| compound | space group | method | closest S–O contact distance [angstrom] | closest Ag–O contact distance [angstrom] | closest Ba–O contact distance [angstrom] |
|---|---|---|---|---|---|
| BaAg(SO$_{4}$)$_{2}$ | C2/m | r²SCAN | 1.44 | 2.19 | 2.74 |